Computed values

- TiN(100) on a cubic CuI(100) substrate: r2SCAN+rVV10 smallest cross-interface atomic separation 1.90 Å, interfacial dipole energy -1.37 eV